DFT results

Q: What does r²SCAN+rVV10 give for Cs2CoS2 (Ibam, orthorhombic)?
A: The Cs 5p PDOS per atom integrated over occupied states is 6.0, the cesium 5p band centre (filled states only, valence band top at zero) is -9.10 eV, the Co 3d PDOS per atom integrated over occupied states is 7.4, the cobalt 3d band centre (filled states only, valence band top at zero) is -2.23 eV, the S 3p PDOS per atom integrated over occupied states is 5.2 and the sulfur 3p band centre (filled states only, valence band top at zero) is -2.40 eV.